{"compound": "amorphous Al2O3 surface with an OH density of 7.2 nm⁻²", "system": "bis(ethylcyclopentadienyl)ruthenium adsorbed on a full inhibitor layer of butylphosphonic acid (bound by BuPO3H2 + OH* → PC4H10O3* + H2O; 5.4 per nm²), cell footprint 1.11 nm²", "method": "HSE06-D3(BJ)//r²SCAN+rVV10", "remark": "not checked against measurements; one patch of a glass that a learned potential made; the reference layer relaxed to a lower form; the slab has a lower form", "adsorption energy for molecular (undissociated) adsorption, negative if favorable [eV]": -0.74}
{"compound": "bare W(110)", "system": "HfCl4 adsorbed on a full inhibitor layer of acetic acid (bound by AcOH → C2H3O2* + ½ H2; 7.4 per nm²), 1.48 nm² cell", "method": "rev-vdW-DF2//r²SCAN+rVV10", "remark": "not checked against measurements", "adsorption energy for molecular (undissociated) adsorption, negative if favorable [eV]": -0.80}
{"compound": "clean Ru(0001)", "system": "1,3-dimethylimidazol-2-ylidene adsorbed, cell footprint 1.01 nm²", "method": "RPBE//r²SCAN+rVV10", "remark": "not checked against measurements", "adsorption energy for molecular (undissociated) adsorption, negative if favorable [eV]": -0.77}
{"compound": "amorphous SiO2 with a methylated surface, used as a model of SiOCH, having 2.8 Si-CH3 and 1.4 OH per square nanometer", "system": "tricarbonyl(1,3-cyclohexadiene)ruthenium adsorbed, cell footprint 1.45 nm²", "method": "rev-vdW-DF2//r²SCAN+rVV10", "remark": "not checked against measurements; one patch of a glass that a learned potential made; the slab may have a lower form", "adsorption energy for molecular (undissociated) adsorption, negative if favorable [eV]": -0.60}
{"compound": "amorphous Si3N4 with surface densities of 4.3 NH2 and 4.3 NH per nm²", "system": "methoxo(methyl)bis(methylcyclopentadienyl)hafnium adsorbed on a full inhibitor layer of butanal (bound by butanal → C4H8O*; 0.9 per nm²), cell footprint 1.16 nm²", "method": "ωB97M-V//r²SCAN+rVV10", "remark": "not checked against measurements; one patch of a glass that a learned potential made; the slab has a lower form", "adsorption energy for molecular (undissociated) adsorption, negative if favorable [eV]": -1.25}
{"compound": "amorphous HfO2 surface with an OH density of 6.7 nm⁻²", "system": "MoO2Cl2 adsorbed on a full inhibitor layer of butylphosphonic acid (bound by BuPO3H2 + OH* → PC4H10O3* + H2O; 3.3 per nm²), cell footprint 1.19 nm²", "method": "ωB97M-V//r²SCAN+rVV10", "remark": "not checked against measurements; includes a rearrangement of the surface; one patch of a glass that a learned potential made; the reference layer relaxed to a lower form", "adsorption energy for molecular (undissociated) adsorption, negative if favorable [eV]": -0.84}
{"compound": "clean TiN(100) surface", "system": "bis(cyclopentadienyl)ruthenium adsorbed on a full inhibitor layer of acetylacetone (enol) (bound by Hacac → C5H7O2* + ½ H2; 3.4 per nm²), less one molecule per cell,, cell footprint 1.78 nm²", "method": "r²SCAN+rVV10", "remark": "not checked against measurements", "adsorption energy for molecular (undissociated) adsorption, negative if favorable [eV]": -0.56}
{"compound": "clean Mo(110)", "system": "bis(cyclopentadienyl)dihydridomolybdenum adsorbed, cell footprint 1.12 nm²", "method": "rev-vdW-DF2//r²SCAN+rVV10", "remark": "this method missed its lab check on desorption; the adsorbed molecule has a nearly broken bond", "adsorption energy for molecular (undissociated) adsorption, negative if favorable [eV]": -3.22}